{"compound": "isolated Ge atom on bare Si(100) with tilted surface dimers in p(2×2) order", "method": "r2SCAN+rVV10", "distance to the nearest Si atom (at the easiest hop's saddle) [Å]": 2.42, "height above the clean surface's outermost atom (at the easiest hop's saddle) [Å]": 0.97, "magnitude of its Hirshfeld spin moment (at the easiest hop's saddle) [μB]": 0.00}
{"compound": "an adlayer of atomic F on Al/Ni-terminated NiAl(110)", "system": "0.94 nm² cell", "method": "rev-vdW-DF2", "remark": "lies above a mixture of thinner and denser layers in rev-vdW-DF2", "work function (4.3 per nm²) [eV]": 5.21, "mean Bader charge per adsorbate (4.3 per nm²) [e]": -0.94, "work function (6.4 per nm²) [eV]": 6.12, "mean Bader charge per adsorbate (6.4 per nm²) [e]": -0.91, "work function (8.5 per nm²) [eV]": 5.46, "mean Bader charge per adsorbate (8.5 per nm²) [e]": -0.93}
{"compound": "bare W(110) slab", "system": "reaction WCl5 → WCl4* + Cl* at a full inhibitor layer of (dimethylamino)trimethylsilane (bound by SiMe3(NMe2) → SiC5H14N* + ½ H2; 2.0 per nm²), less one molecule per cell,, 1.48 nm² periodic slab model", "method": "rev-vdW-DF2//r2SCAN+rVV10", "remark": "not checked against measurements; other bonds change too", "reaction energy (from the separated reactants to the adsorbed products) [eV]": -6.74}
{"compound": "non-crystalline InGaZnO4", "system": "Zn atom (bonded to 4 O; 3.58 Å from the defect) at interstitial H (charge +1; as a hydroxyl; nearest metals Zn at 2.3 Å, Ga at 2.4 Å, Zn at 2.8 Å, In at 3.0 Å and Ga at 3.1 Å)", "method": "LAK on r2SCAN geometries", "remark": "such values missed their lab check; a learned potential made the glass; the structure isn't a minimum in HSE06; includes a lasting rearrangement of the glass", "quadrupole coupling C_Q of ⁶⁷Zn [MHz]": 24.7}
{"compound": "dissociative electron ionisation of an isolated OsO molecule (products: Os, O⁺, 2 e⁻)", "method": "ωB97M-V//ωB97X-D3(BJ)", "remark": "not checked against measurements; a ground state's spin is unsure; spin-contaminated; lacks the spin-orbit correction", "thermochemical threshold energy at 0 K [eV]": 18.52}
{"compound": "a-In–Ga–Zn–O with cation ratio In:Ga:Zn = 5:1:3", "system": "Zn atom (bonded to 6 O; 2.58 Å from the defect) at interstitial H (charge +1; as a hydroxyl; nearest metals In at 2.6 Å, Zn at 2.6 Å, In at 2.6 Å, In at 2.6 Å and In at 2.7 Å)", "method": "HSE06 on r2SCAN geometries", "remark": "such values missed their lab check; a learned potential made the glass", "quadrupole coupling C_Q of ⁶⁷Zn [MHz]": 10.2}
{"compound": "CoSi", "space_group": "P2_13", "system": "free-standing 1.1 nm thick (100) film, 20 atomic layers, Co/Si termination on both surfaces, each cut 0.87 Å above the next Co/Si layer, ordered H adlayer on the top surface at 5.2 atoms/nm², T = 300 K, transport along the higher-conductance in-plane <100> direction", "method": "RPBE on rescaled r2SCAN geometries", "remark": "not checked against measurements; functionals differ widely on its moments", "ballistic conductance per width [G₀/nm]": 4.16, "ballistic conductance per cross-sectional area [×10¹⁵ S/m²]": 0.289, "ratio to the bulk's ballistic conductance per area": 3.84, "ratio to the bulk's conductivity (at the same constant relaxation time)": 3.26, "share of the ballistic conductance in the majority spin channel [%]": 57, "ratio to the clean film's ballistic conductance (along the same crystal direction)": 0.997}
{"compound": "bare RuAl(110)", "system": "O atom (in C4O4W; bonded to C; one of 2 alike) of reacted W(CO)6 (split into C4O4W (on Al and Ru) and 2 × CO (on Ru)), coverage 1.00 per nm²", "method": "r2SCAN on r2SCAN+rVV10 geometries", "remark": "other products may be lower; a charge-transfer final state, so the main line may lie higher", "Bader charge of O (with the core hole, counting its charge) [e]": -0.72, "adsorbate's gain of Bader electrons with the core hole (which overstates the charge transfer)": 0.89}